According to LAK on r²SCAN geometries, a Zn atom (bonded to 4 O; 2.97 Å from the defect) at interstitial H (charge -1; as H on metal; nearest metals Zn at 1.6 Å, Zn at 1.7 Å, Zn at 2.7 Å, Zn at 2.9 Å and Zn at 3.0 Å) in amorphous Ga-Zn-O with Ga:Zn = 1:5 (remark: such values missed their lab check; a learned potential made the glass; usually not the lowest form at this charge; includes a lasting rearrangement of the glass) has a zinc-67 quadrupolar coupling C_Q of -16.1 MHz.
According to HSE06 on r²SCAN geometries, a Zn atom (with a share of the trapped electrons; neighbours O at 1.98, 2.06 and 2.09 Å; nearest metal Zn at 2.60 Å; 1.67 Å from the defect) at an O vacancy (charge 0; the missing O was bonded to 1 In and 3 Zn; nearest metals Zn at 1.7 Å, Zn at 1.7 Å, Zn at 1.7 Å, In at 2.5 Å and In at 3.4 Å) in amorphous In-Zn-O with In:Zn = 1:5 (remark: such values missed their lab check; a learned potential made the glass) has a zinc-67 quadrupolar coupling C_Q of 15.7 MHz and an asymmetry parameter of the nuclear quadrupole interaction of 0.59.
According to r²SCAN with semicore states, a Zn atom (bonded to 4 O at 1.87 to 2.09 Å) in amorphous In-Zn oxide (In:Zn = 1:2) (defect-free, quenched sample 5) (remark: such values missed their lab check; a learned potential made the glass) has a zinc-67 quadrupolar coupling C_Q of -24.0 MHz.
According to r²SCAN with semicore states, a Zn atom (bonded to 3 O at 1.86 to 1.93 Å) in amorphous Ga-Zn oxide (Ga:Zn = 1:1) (defect-free, quenched sample 5) (remark: such values missed their lab check; a learned potential made the glass) has a zinc-67 quadrupolar coupling C_Q of 54.3 MHz.